Calculated properties

rev-vdW-DF2 run on otherwise H-covered Si(001)-2×1, band of the Ge-H stretch of GeH bonded to Ge and two Si (one mode per cell) at the reacting site after the step NH3(g) → NH2* + H* (at the two atoms of one dimer (bare Ge and bare Ge)), 2.4 nm² cell (remark: the product may have lower forms) finished: band position (harmonic approximation) = 1985 cm⁻¹
r2SCAN+rVV10 run on chlorinated α-Al2O3(0001), with 5.1 terminal Cl and 5.1 bridging OH per nm², band of the O-H stretch of OH bonded to three Al (7 modes per cell), lateral cell size 1.4 nm² (remark: such values missed their lab check in r2SCAN+rVV10) finished: mean harmonic wavenumber weighted by IR intensity = 3600 cm⁻¹, anharmonic frequency (Morse estimate) = 3403 cm⁻¹, harmonic band position after H → D exchange = 2620 cm⁻¹